HLE17 predicts that Co4Fe3Ge in P4/mmm (at 2 GPa) has a magnetization M of 1.91 μB/atom.
HSE06 hybrid DFT gives SnPb2STe2 in P3m1 (biaxially strained by -1.6% in the (0001) plane) a computed band gap of 0.44 eV.
MACE-MPA-0 (machine-learned potential) gives Au3Ni in P4/mmm (biaxially strained by -4.5% in the (001) plane) a softest optical mode frequency at q = 0 (negative if unstable) of 46.58 cm⁻¹.
DFT (PBEsol) gives ordered Cd0.5Zn0.5O in P6_3/mmc a V/N of 15.2 Å³/atom.